AuCuSnBi [P3m1] by DFT (PBE) -> DOS within ~0.2 eV of EF 0.450 states/eV per atom, mean Fermi speed 7.751 10⁵ m/s, isotropically averaged Drude plasma energy 7.224 eV, intraband plasma frequency ωp (E ∥ ab) 7.655 eV, intraband plasma frequency ωp (E ∥ c) 6.274 eV, bulk resistivity × MFP, directional mean 10.31 10⁻¹⁶ Ω m²
gallium(II) selenide (GaSe) [P63/mmc], +3% biaxial strain in the (11-20) plane, other dimensions held by DFT (LDA) -> DOS within ~0.2 eV of EF 0.291 states/eV per atom, strain-induced change in total energy 18.62 meV per atom, direction-averaged in-plane stress σip (positive for tension) 4.965 GPa
Si2CGe [R3m], +1% biaxial strain in the (0001) plane, other dimensions held by DFT (PBE) -> DOS within ~0.2 eV of EF 0.196 states/eV per atom, direction-averaged in-plane stress σip (positive for tension) 1.820 GPa
CaHfNi2C2 [P-4m2], -3% biaxial strain in the (001) plane by DFT (LDA) -> DOS within ~0.2 eV of EF 0.371 states/eV per atom, strain-induced change in total energy 34.85 meV per atom, direction-averaged in-plane stress σip (positive for tension) -14.23 GPa